Simulation summary

- bixbyite In2O3 in Ia-3, Mg on In's site next to interstitial F, charge -1, spin 1/2, on the In site with 6 O at a mean 2.18 Å, about C1 symmetry, nucleus: In with 6 O at 2.12 to 2.25 Å, 3.52 Å from the atom with the most spin: PBEsol on HSE06 geometries (remark: a lower, rearranged state exists) indium-115 quadrupole coupling constant eQV_zz/h 119 MHz, site spin magnetisation (Voronoi-cell integration) -0.001 electrons